[PBE] Ga₂PAs [No. 26], +3.6% uniaxial strain along [010], other dimensions held: mean distance to the closest neighbouring atom = 2.436 Å, minimum distance from Ga to its nearest neighbors = 2.414 Å, longest Ga–X distance (X = first-shell neighbor) = 2.538 Å
[HSE06] nickel oxide, atomically thin sheet, on the lattice of SnO: magnetic moment = 0.00 Bohr magnetons per atom
[HSE06@PBE] Ba₂F₃Cl [No. 160], on the lattice of Sr2F3Cl: theoretical E_g (direct) = 7.872 eV
[PBE0@PBE] Li₅HfP₃ [No. 15], -1.6% biaxial strain in the (001) plane: theoretical E_g (direct) = 2.627 eV